Calculated properties

hexagonal Ga₂(SeO₃)₃ [No. 176] by r2SCAN → mean Bader charge (Ga) 2.04 e, mean Bader charge (Se) 2.11 e, mean Bader charge (O) -1.16 e
monoclinic La₃Au₄Al₂ [No. 12] by r2SCAN → elastic constant (C46) -17.4 GPa
Ag2NiV2Te6 [P-1] by r²SCAN+rVV10 → net magnetic moment 0.00 μB per atom
rhombohedral CsCeZn₂Br₈ [No. 148] by HSE06 → calculated band gap 4.20 eV
Sr4LaTi5O15 [C2/m] by r²SCAN+U → net magnetic moment 0.04 μB per atom
C8H8CuN6O4 [P21/c] by r²SCAN+rVV10 → gap slope with pressure -65.6 meV/GPa, calculated gap slope with log volume 1.11 eV, calculated least direct gap slope with log volume 0.75 eV, hydrostatic bulk modulus 17.0 GPa
orthorhombic YSc₂NiCu₂Al₃ [No. 38] by r2SCAN → electrons per atom (filled shells, Y 4d) 2.3, band centre from the Fermi level (filled shells, Y 4d) -2.10 eV, electrons per atom (filled shells, Sc 3d) 1.8, band centre from the Fermi level (filled shells, Sc 3d) -1.74 eV, electrons per atom (filled shells, Ni 3d) 8.9, band centre from the Fermi level (filled shells, Ni 3d) -2.03 eV
Tl3Tb2HoSe6 [C2/m] by r²SCAN+rVV10 → distance to the next valence band 1.01 eV
tetragonal WRu₃ [No. 139], 99Ru Mössbauer effect by r2SCAN → mean isomer shift against Ru metal 0.04 mm/s
tetragonal LaMgCuSn₂ [No. 119] by r2SCAN → states at the Fermi level 0.55 per eV per atom
monoclinic Li₃NdHo₂Te₆ [No. 12] by HSE06 (remark: 4f levels left out) → calculated band gap 1.47 eV
triclinic C₇H₁₀NO₆P [No. 2] by r²SCAN+rVV10 → electron mass (at 24° from [1−10]) 2.9 m_e, electron mass (at 16° from [110]) 3.6 m_e, electron mass (at 8° from the normal to the ab plane) 13 m_e